Calculated properties

| compound | case | method | remark | result |
|---|---|---|---|---|
| gaseous Ni(O2CH) | name: (formato)nickel | r2SCAN-D4//ωB97X-D3(BJ) | not checked against measurements; a ground state's spin is unsure | adiabatic electron affinity E$_{ea}$ 1.06 eV; anion VDE 1.60 eV |
| zinc blende ZnS | substitutional copper impurity at the zinc site, ground-state structure at each charge state q | DFT-r2SCAN | not checked against measurements | relaxation volume ΔV$_{rel}$ of the -1 charge state, Fermi energy at the valence band edge -5.1 Å^3; relaxation volume (charge state -1, electron reservoir at the CBM) -14.5 Å^3; change in formation energy per unit tensile biaxial strain in the (001) plane for charge state -1 with the Fermi level at the valence band maximum 20 meV/%; strain derivative of the defect formation energy under uniaxial tension along [110], charge state -1, Fermi level at the VBM 10 meV/% |
| the gas-phase dissociation SiHFClI⁻ → SiHFI + Cl⁻ | - | ωB97M-V//ωB97X-D3(BJ) | not checked against measurements | D(0 K) 1.98 eV |
| wurtzite AlN containing 25 at.% antimony relative to total cations | stress-free, Al$_{36}$Sb$_{12}$N$_{48}$ SQS supercell, one configuration | DFT-r2SCAN | the same calculation in r2SCAN+rVV10 missed its lab check | piezoelectric coupling coefficient k$_{t}$^2 0.0 % |
| aqueous equilibrium [Hf(H2O)8]⁴⁺ ⇌ [Hf(OH)(H2O)7]³⁺ + H⁺ | - | PBE0-D3(BJ)/SMD//B3LYP-D4 with 12 explicit outer waters | the same calculation in ωB97M-V/SMD missed its lab check; the method's mean absolute error on like measurements is 2.2 log units | pKa (25 °C) 0.4 |
| low-density a-InGaZnO$_{4}$ model with ρ = 5.53 g·cm⁻³ | O atom (bonded to 1 In, 1 Ga and 1 Zn; 2.82 Å from the defect) at an O vacancy (charge 0; the missing O was bonded to 2 In and 1 Zn; nearest metals In at 1.6 Å, In at 1.9 Å, Zn at 3.4 Å, Zn at 3.4 Å and Zn at 3.5 Å) | DFT-r2SCAN | such values missed their lab check; a learned potential made the glass | ¹⁷O quadrupole coupling constant (C_Q) 5.21 MHz; quadrupolar asymmetry 0.46 |
| an isolated pair of neutral Ir atoms | lowest electronic state found, head-on collision, by centre-of-mass energy | scalar-relativistic PBE0 | not checked against measurements | distance of closest approach at 1000 eV 0.775 angstrom; distance of closest approach at 3000 eV 0.587 angstrom |
| a-Ga-Zn-O (cation ratio Ga:Zn = 1:2) | Zn atom (neighbours O at 1.89, 1.96 and 2.03 Å; nearest metal Zn at 2.86 Å; 1.92 Å from the defect) at an O vacancy (charge +1; the missing O was bonded to 1 Ga and 3 Zn; nearest metals Zn at 1.6 Å, Zn at 1.9 Å, Zn at 2.2 Å, Ga at 3.2 Å and Zn at 3.2 Å) | HSE06 on r2SCAN geometries | a learned potential made the glass; this form is never the stable one in HSE06 | site-projected s spin magnetisation (PAW sphere) 0.037 electrons; p-projected spin density integrated over the atomic PAW sphere 0.042 electrons; on-site d spin population (PAW sphere) 0.012 electrons |